Simulation summary

Q: What does GGA-PBEsol give for BaAgGaGe2 (I-4m2) (remark: without LO-TO splitting)?
A: The highest zone-center phonon is 205 cm-1.

Q: What does SevenNet-0 (machine-learned potential) give for Sc6AsS5 (C2/m) (remark: without LO-TO splitting)?
A: The highest zone-center phonon is 283 cm-1.